[PBEsol] ordered Ga₀.₅Al₀.₅N (Pmc2₁), uniaxially strained by -3% along [010]: calculated band gap = 2.94 eV